First-principles data

| Crystal | Symmetry | System | Theory | Remark | Result |
|---|---|---|---|---|---|
| Zn9Ni4Y11 | Cmmm | - | r²SCAN | - | Y 4d orbital occupancy per atom 2.5; band center ε_4d − E_F of occupied Y states -1.76 eV; Ni 3d orbital occupancy per atom 8.9; band center ε_3d − E_F of occupied Ni states -1.96 eV; Zn 3d orbital occupancy per atom 9.9; band center ε_3d − E_F of occupied Zn states -7.08 eV |
| Nb5Cr4Mn | P4/mmm | - | r²SCAN | - | resistivity–mean free path product along the worst axis 11.0 ×10⁻¹⁶ Ω m²; charge-current spin polarization P_j -23 % |
| AgBSe2 | Pna2_1 | - | r2SCAN shifted to the HSE06 gap | - | theoretical onset energy in excess of the band gap E_g 0.23 eV; direct absorption onset at α = 10 μm⁻¹ 3.41 eV; direct-transition absorption coefficient α(589 nm) 0.00 per μm; ideal solar cell efficiency for a 0.5 μm thick absorber with direct absorption only 5.4 % |
| Fr2NaLuCl6 | Fm-3m | - | r²SCAN | - | E_g (r2SCAN, no SOC) 6.00 eV |
| Tl4PoO | P2_1/m | - | r2SCAN+rVV10 | - | mean Bader basin volume V_Bader of Tl 31.7 Å3; mean Bader basin volume V_Bader of Po 43.0 Å3; mean Bader basin volume V_Bader of O 14.9 Å3 |
| Sn3ZnRh4La2 | P-4m2 | - | r²SCAN | - | Zn 3d orbital occupancy per atom 10; band center ε_3d − E_F of occupied Zn states -7.21 eV; Sn 5s orbital occupancy per atom 1.3; band center ε_5s − E_F of occupied Sn states -8.00 eV; Sn 5p orbital occupancy per atom 2.7; band center ε_5p − E_F of occupied Sn states -3.06 eV |
| Sn4Pd2La3 | C2/m | - | r²SCAN | - | ħω_p 2.45 eV; root-mean-square Fermi velocity 3.46 ×10⁵ m/s; ρ_0 × λ 30.3 ×10⁻¹⁶ Ω m²; lowest Drude plasma frequency 2.12 eV; maximum plasma frequency 2.94 eV; product of resistivity and electron mean free path along the most favourable axis 21.7 ×10⁻¹⁶ Ω m² |
| CsB3O5F2H2 | P2_1/c | - | r2SCAN shifted to the HSE06 gap | - | refractive index at 10° from [001] at a wavelength of 589 nm 1.45; real part of the refractive index for E ∥ b at 589 nm 1.48; refractive index at 589 nm nearly normal to the bc plane 1.49 |
| In3SbTe2 | P-3m1 | - | r2SCAN+rVV10 | - | real relative permittivity (n² − k²) at 633 nm 13; imaginary part of the dielectric function at 633 nm 22 |
| NpMnNa2Se4 | P2/m | - | r2SCAN shifted to the HSE06 gap | - | long-wavelength limit of the optical refractive index n_∞ 2.50; high-frequency dielectric constant ε_∞ 6.26; n at 589 nm 2.66; birefringence Δn at long wavelengths 0.303; 589 nm birefringence 0.310; direct absorption onset at α = 1 μm⁻¹ 1.74 eV |
| ordered PtTe1.5Se0.5 | C2/m | - | r2SCAN+rVV10 | metallic, and in good metals electrons carry most of the heat | Pugh's ductility index (B/G) 1.66; longitudinal speed of sound 3.20 km/s; shear-wave speed c_s 1.85 km/s; Debye velocity 2.05 km/s; T_D 212 K; κ_L,min 0.46 W/m·K |
| ZrMn3Ba4O12 | R-3m | - | r2SCAN+U | - | hole effective mass m_h* in the (001) plane 2.5 m₀; m_h* along c 4.3 m₀ |
| CoY | Pnma | - | r²SCAN | - | ħω_p 1.74 eV; root-mean-square Fermi velocity 2.06 ×10⁵ m/s; ρ_0 × λ 36.9 ×10⁻¹⁶ Ω m²; lowest Drude plasma frequency 1.38 eV; maximum plasma frequency 2.10 eV; product of resistivity and electron mean free path along the most favourable axis 27.8 ×10⁻¹⁶ Ω m² |
| SrPd2SiAs | I4mm | - | r²SCAN | - | Sr-4d N(E_F) per eV per Sr atom 0.34; Pd-4d N(E_F) per eV per Pd atom 0.35; Si-3p N(E_F) per eV per Si atom 0.46; As-4s N(E_F) per eV per As atom 0.048; As-4p N(E_F) per eV per As atom 0.30 |
| Ga3Zn5Ca2 | Ibam | - | r²SCAN | - | Zn 3d orbital occupancy per atom 10; band center ε_3d − E_F of occupied Zn states -7.50 eV; Ga 4s orbital occupancy per atom 1.6; band center ε_4s − E_F of occupied Ga states -6.41 eV; Ga 4p orbital occupancy per atom 3.4; band center ε_4p − E_F of occupied Ga states -2.52 eV |
| K3AlP2O8 | C2/m | - | r²SCAN | - | energy separation ΔE to the next valence band 0.18 eV |
| Ir2Mg2Ba | I4/mmm | Ir-193 Moessbauer spectrometry | r²SCAN | - | iridium isomer shift referenced to metallic iridium 1.98 mm/s |
| GaCuPd2 | P4/mmm | - | r²SCAN | - | volume-normalized absorption cross section of a small nanosphere in water (400–700 nm) 18 μm²/μm³; volume-normalized absorption cross section of a small nanosphere in water (700–1350 nm) 4.0 μm²/μm³ |
| Zn6Au3Ni | P2_1/m | - | r²SCAN | - | Ni 3d orbital occupancy per atom 9.1; band center ε_3d − E_F of occupied Ni states -1.56 eV; Au 5d orbital occupancy per atom 9.8; band center ε_5d − E_F of occupied Au states -5.26 eV; Zn 3d orbital occupancy per atom 10; band center ε_3d − E_F of occupied Zn states -7.83 eV |
| Ba3TaP4 | Pnma | - | r2SCAN+rVV10 | - | volume 29 Å³/atom |
| K3LiP2O7 | C2221 | - | HSE06 | - | theoretical band-gap energy 6.9 eV |
| Ga5Co10Mn4Cr | R-3m | - | r²SCAN | - | magnetic moment per atom 0.0 Bohr magnetons per atom |
| SrCu2Te2O6Cl2 | P2_1 | - | r²SCAN | - | shortest Te–O distance 1.88 Å; shortest Cu–O distance 1.93 Å; shortest Cu–Cl distance 2.31 Å; shortest Sr–O distance 2.46 Å |
| CuPdRhZr | Pmmm | - | r²SCAN | metallic, and in good metals electrons carry most of the heat | electronic thermal conductivity LσT at 300 K (Wiedemann–Franz) 47 W/m·K; Pugh's ductility index (B/G) 2.26; longitudinal speed of sound 5.43 km/s; shear-wave speed c_s 2.87 km/s; Debye velocity 3.20 km/s; T_D 386 K; κ_L,min 1.0 W/m·K |